Compound  Symmetry  Method  Remark  Result
tetragonal Pt1 Ru1 Sn2 Ta2  No. 122  r2SCAN  signs depend on the cell's orientation  piezoelectric stress constant (e14) 0.81 C/m²; piezoelectric stress constant (e36) 0.88 C/m²
AgFe(SeO3)2  Pna21  r²SCAN+U and HSE06  signs depend on the cell's orientation  piezoelectric stress constant (e15) -0.04 C/m²; piezoelectric stress constant (e24) -0.13 C/m²; piezoelectric stress constant (e31) 0.06 C/m²; piezoelectric stress constant (e32) 0.01 C/m²; piezoelectric stress constant (e33) 0.03 C/m²
Cd2OS  Cm  r2SCAN  signs depend on the cell's orientation  piezoelectric stress constant (e31) 0.29 C/m²; piezoelectric stress constant (e32) -0.67 C/m²; piezoelectric stress constant (e33) 0.08 C/m²; piezoelectric stress constant (e35) -0.39 C/m²
orthorhombic Al1 H1 O2  No. 36  r²SCAN+rVV10 and r²SCAN  signs depend on the cell's orientation  piezoelectric stress constant (e15) -0.07 C/m²; piezoelectric stress constant (e24) -1.07 C/m²; piezoelectric stress constant (e31) -0.22 C/m²; piezoelectric stress constant (e32) -0.76 C/m²; piezoelectric stress constant (e33) -0.50 C/m²